First-principles data

crystal & symmetry & system & method & density of states N(E) averaged over approximately E_F ± 0.4 eV [states/eV per atom] \\
\hline
WNbS2Se2 & P3m1 & Bi substituting for Se (next to 3 Nb), 25% Bi & LDA & 0.309 \\
TiSi & Cmmm, orthorhombic & - & rSCAN & 0.553 \\